We ran DFT (PBE) on Al6P3Sb2As (C2) and found that its mass per unit volume is 3.287 g/cm³, its mean nearest-neighbour distance is 2.463 Å, its lattice parameter along the a axis is 12.93 Å, its cell parameter along the b axis is 5.770 Å, its c is 8.185 Å and its conventional-cell β is 108.6 °. We ran DFT (PBE) on Li$_{4}$Ta$_{3}$NbO$_{12}$ (R3) and found that its mass per unit volume is 6.550 g/cm³, its mean nearest-neighbour distance is 1.948 Å, its lattice parameter along the a axis is 5.191 Å, its c is 27.88 Å, its mean bond length at the Ta site for 6-fold coordination is 2.010 Å and its mean bond length at the Nb site for 6-fold coordination is 2.008 Å. When Pb$_{2}$Ge$_{2}$SeS$_{2}$Te$_{3}$ (Cm) is calculated with DFT (LDA), the mass per unit volume is 6.933 g/cm³, the mean nearest-neighbour distance is 2.601 Å, the lattice parameter along the a axis is 20.72 Å, the cell parameter along the b axis is 3.534 Å, the c is 7.180 Å and the conventional-cell β is 98.49 °. We ran DFT (PBEsol) on Hf$_{2}$ZrN$_{4}$ (Fd$\bar{3}$m) and found that its mass per unit volume is 9.141 g/cm³, its mean nearest-neighbour distance is 2.113 Å, its lattice parameter along the a axis is 9.015 Å, its mean bond length at the Hf site for 4-fold coordination is 2.179 Å and its mean bond length at the Zr site for 4-fold coordination is 2.087 Å. We ran DFT (r2SCAN) on ThAlPt$_{2}$ (Cmcm) and found that its mass per unit volume is 13.25 g/cm³, its mean nearest-neighbour distance is 2.696 Å, its cell parameter along the b axis is 11.31 Å, its c is 4.304 Å, its mean bond length at the Pt site for 12-fold coordination is 3.068 Å and its mean bond length at the Al site for 12-fold coordination is 2.974 Å. When Nb$_{6}$C$_{2}$N (P312) is calculated with DFT (PBEsol), the mass per unit volume is 8.141 g/cm³, the mean nearest-neighbour distance is 2.153 Å, the lattice parameter along the a axis is 5.339 Å, the c is 4.920 Å, the mean bond length at the N site for 6-fold coordination is 2.148 Å and the mean bond length at the C site for 6-fold coordination is 2.171 Å. We ran PBE+D3(BJ) on Bi$_{4}$TeS$_{3}$Se$_{2}$ (P2/m) and found that its mass per unit volume is 7.290 g/cm³, its mean nearest-neighbour distance is 2.825 Å, its lattice parameter along the a axis is 7.083 Å, its cell parameter along the b axis is 4.116 Å, its c is 9.754 Å and its conventional-cell β is 102.7 °. When HfNbGe$_{2}$O$_{8}$ (P422) is calculated with DFT (PBEsol), the mass per unit volume is 7.567 g/cm³, the mean nearest-neighbour distance is 1.860 Å, the lattice parameter along the a axis is 5.068 Å, the c is 4.653 Å and the mean bond length at the Ge site for 4-fold coordination is 1.799 Å.